{"formula": "stishovite (SiO2)", "case": "substitutional chromium on the silicon site, substitution level 1/16", "xc": "HSE06 hybrid DFT", "remark": "doubtful", "substitution energy E_sub [eV]": 3.07}
{"formula": "Al5 As5 Ga1 Sb1", "sg": "P3m1, trigonal", "case": "substitutional selenium on the antimony site, substitution level 1/4", "xc": "DFT-LDA", "remark": "doubtful: it includes the strain energy of another functional's geometry", "substitution energy E_sub [eV]": -0.82}
{"formula": "tantalum aluminum carbide Ta5Al3C", "sg": "P-31m, trigonal", "case": "substitutional indium on the aluminum site, substitution level 1/18", "xc": "r2SCAN meta-GGA", "substitution energy E_sub [eV]": 1.28}
{"formula": "Ba1 H4 I2 O2", "sg": "C2/c, monoclinic", "case": "substitutional tellurium on the iodine site, substitution level 1/8", "xc": "r2SCAN meta-GGA", "substitution energy E_sub [eV]": 2.34}
{"formula": "C1 S3 Y4", "sg": "I4/mmm, tetragonal", "case": "substitutional iodine on the sulfur site (site 1 of 2), substitution level 1/12", "xc": "HSE06 hybrid DFT", "remark": "doubtful: it includes the strain energy of another functional's geometry", "substitution energy E_sub [eV]": 3.73}
{"formula": "ZrSnSe4", "sg": "Cmc21", "case": "Br substituting for Se (site 4 of 4), 1 in 24", "xc": "optB86b-vdW", "remark": "doubtful: it includes the strain energy of another functional's geometry", "substitution energy E_sub [eV]": -0.69}
{"formula": "Rb2 S1 Sb2 Se3", "sg": "P1, triclinic", "case": "substitutional bromine on the selenium site (site 2 of 3), substitution level 1/12", "xc": "r²SCAN+D3(BJ)", "remark": "doubtful: it includes the strain energy of another functional's geometry", "substitution energy E_sub [eV]": -0.50}
{"formula": "Ba2CaBiO6", "sg": "R-3", "case": "Na substituting for Ca, 1 in 4", "xc": "PET-OMat-S (machine-learned potential)", "substitution energy E_sub [eV]": 4.81}
{"formula": "zinc-blende CdS", "case": "substitutional scandium on the cadmium site, substitution level 1/16", "xc": "PET-MAD-S 1.6 (machine-learned potential)", "substitution energy E_sub [eV]": -2.65}
{"formula": "lithium strontium iridium oxide LiSr3IrO6", "sg": "R-3c, rhombohedral", "case": "substitutional nickel on the iridium site, substitution level 1/4", "xc": "vdW-DF-cx", "remark": "doubtful: it includes the strain energy of another functional's geometry", "substitution energy E_sub [eV]": 0.47}
{"formula": "Pb4 S2 Se1 Te1", "sg": "Pmm2, orthorhombic", "case": "substitutional antimony on the tellurium site, substitution level 1/4", "xc": "r²SCAN+rVV10+SOC", "remark": "doubtful: it includes the strain energy of another functional's geometry", "substitution energy E_sub [eV]": 1.04}
{"formula": "fergusonite YNbO4", "case": "substitutional vanadium on the niobium site, substitution level 1/4", "xc": "DFT (PBEsol)", "substitution energy E_sub [eV]": 1.32}
{"formula": "yttrium palladium germanide YPdGe2", "sg": "C2/m, monoclinic", "case": "substitutional platinum on the palladium site, substitution level 1/8", "xc": "HSE06 hybrid DFT", "remark": "doubtful: the cells may differ in a second way, such as a distortion that only some of them made, so their differences needn't come from the stated change", "substitution energy E_sub [eV]": -0.53}
{"formula": "Ir2AuZn4 intermetallic", "sg": "Cmmm, orthorhombic", "case": "substitutional cadmium on the zinc site (11-fold site), substitution level 1/16", "xc": "HSE06 hybrid DFT", "substitution energy E_sub [eV]": 0.65}
{"formula": "yttrium scandium nitride Y3Sc5N8", "sg": "Cm, monoclinic", "case": "substitutional arsenic on the nitrogen site (site 4 of 8), substitution level 1/16", "xc": "DFT (PBEsol)", "substitution energy E_sub [eV]": 4.01}
{"formula": "double perovskite Ba2LuTaO6", "case": "substitutional yttrium on the barium site, substitution level 1/8", "xc": "HSE06 hybrid DFT", "substitution energy E_sub [eV]": 1.87}
{"formula": "CaZn3Ga intermetallic", "sg": "I4mm, tetragonal", "case": "substitutional mercury on the gallium site, substitution level 1/5", "xc": "PET-MAD-S 1.6 (machine-learned potential)", "substitution energy E_sub [eV]": 0.39}
{"formula": "hafnium lead carbide Hf2PbC", "sg": "P63/mmc, hexagonal", "case": "substitutional silicon on the carbon site, substitution level 1/8", "xc": "HSE06 hybrid DFT", "substitution energy E_sub [eV]": 2.48}
{"formula": "kyanite (Al2SiO5)", "sg": "P-1", "case": "Li substituting for Si (site 2 of 2), 1 in 8", "xc": "r²SCAN+D4", "remark": "doubtful: the cell isn't fully relaxed", "substitution energy E_sub [eV]": 10.18}
{"formula": "barium nickel osmium oxide Ba2NiOsO6", "sg": "Fm-3m, cubic", "case": "substitutional lanthanum on the barium site, substitution level 1/8", "xc": "DFT (PBEsol)", "substitution energy E_sub [eV]": -1.71}
{"formula": "VCo3", "sg": "Pm-3m", "case": "Pt substituting for Co, 1 in 24", "xc": "HSE06 hybrid DFT", "substitution energy E_sub [eV]": -0.94}
{"formula": "potassium sodium cadmium fluoride K2NaCdF6", "sg": "I4/m, tetragonal", "case": "substitutional mercury on the cadmium site, substitution level 1/4", "xc": "DFT (PBEsol)", "substitution energy E_sub [eV]": 1.56}
{"formula": "UAl3", "sg": "Pm-3m", "case": "In substituting for Al, 1 in 24", "xc": "r2SCAN meta-GGA", "remark": "not the ground state; doubtful: it includes the strain energy of another functional's geometry", "substitution energy E_sub [eV]": 0.22}
{"formula": "Bi2 Ge2 Te5", "sg": "R3m, rhombohedral", "case": "substitutional zinc on the bismuth site (site 2 of 2), substitution level 1/8", "xc": "r²SCAN+rVV10", "substitution energy E_sub [eV]": -0.19}
{"formula": "PdSi2P3", "sg": "Imm2", "case": "S substituting for P (next to 2 Pd and 2 Si), 1 in 15", "xc": "WC", "remark": "doubtful: it includes the strain energy of another functional's geometry", "substitution energy E_sub [eV]": -0.04}
{"formula": "V6MnIn intermetallic", "sg": "Pm-3, cubic", "case": "substitutional copper on the manganese site, substitution level 1/4", "xc": "PET-OMat-S (machine-learned potential)", "substitution energy E_sub [eV]": 0.50}
{"formula": "Co7Si", "sg": "Fm-3m", "case": "Al substituting for Si, 1 in 4", "xc": "DFT (PBEsol)", "substitution energy E_sub [eV]": 0.55}
{"formula": "Ni", "case": "substitutional chromium dopant, substitution level 1/27", "xc": "optB88-vdW", "remark": "doubtful: it includes the strain energy of another functional's geometry", "substitution energy E_sub [eV]": 0.10}
{"formula": "lead tin sulfide PbSnS2", "sg": "R-3m, rhombohedral", "case": "substitutional aluminum on the tin site, substitution level 1/7", "xc": "PET-OMAD-S (machine-learned potential)", "substitution energy E_sub [eV]": -0.68}
{"formula": "C2 Ge3 Si7", "sg": "Cm, monoclinic", "case": "substitutional nitrogen on the carbon site (next to 2 Ge and 2 Si), substitution level 1/6", "xc": "r²SCAN+SOC", "remark": "doubtful: it includes the strain energy of another functional's geometry", "substitution energy E_sub [eV]": -0.34}
{"formula": "ilmenite-type ZnSiO3", "sg": "R-3", "case": "Ge substituting for Zn, 1 in 8", "xc": "AM05", "substitution energy E_sub [eV]": 2.32}
{"formula": "nickel silicide Ni2Si3", "sg": "P63/mmc, hexagonal", "case": "substitutional cobalt on the nickel site, substitution level 1/12", "xc": "SevenNet-l3i5 (machine-learned potential)", "substitution energy E_sub [eV]": -0.22}